First-principles data

Crystal  Symmetry  Case  Functional  Remark  Result
bare W(110)  -  O atom (in Cl3MoO; bonded to Mo, and to W of the surface) of the adsorbed product of the step MoOCl4 → MoOCl3* + Cl*, coverage 0.88 per nm²  r2SCAN ΔSCF on r2SCAN+rVV10 geometries  its lab check passed, but had no case like this; not fully relaxed in its magnetic state; the product may have lower forms  core-level O 1s binding energy (from the Fermi level, calibrated to one measured line) 529.90 eV
diamond cubic Si  Fd-3m  Sn on Si's site next to Zn on Si's site, charge -1, spin 1/2, about C3v symmetry, nucleus: Si with 4 Si at 2.35 to 2.36 Å, 5.99 Å from the atom with the most spin, mean of 3 alike  PBEsol on HSE06 geometries  the isotropic part lacks core polarization  isotropic ²⁹Si hyperfine coupling a -8.48 MHz; axial ²⁹Si hyperfine coupling b (A∥ = a + 2b) -1.67 MHz
amorphous In-Ga oxide (In:Ga = 3:1)  -  In atom (bonded to 6 O; 2.95 Å from the defect) at an O vacancy holding two H (charge +2; as one H on metal and a hydroxyl; the missing O was bonded to 1 In and 2 Ga; nearest metals Ga at 1.7 Å, Ga at 2.2 Å, In at 2.4 Å, In at 3.2 Å and Ga at 3.4 Å)  r2SCAN  such values missed their lab check, which had only other elements; a learned potential made the glass; includes a lasting rearrangement of the glass  quadrupole coupling C_Q of ¹¹⁵In -278 MHz; field-gradient asymmetry η 0.08
2-atom Ir cluster on hydroxylated monoclinic HfO2(-111), with 2.3 terminal OH and 2.3 bridging OH per nm²  -  lowest-energy configuration found, surface reaction allowed  rev-vdW-DF2  the same calculation in r2SCAN+rVV10 missed its lab check; it reacts with the surface, and a lower structure may well be missing  binding energy per atom against isolated adatoms (positive if bound) 0.66 eV; energy per atom relative to the bulk metal 3.33 eV; binding energy per atom against free atoms (positive if bound) 4.38 eV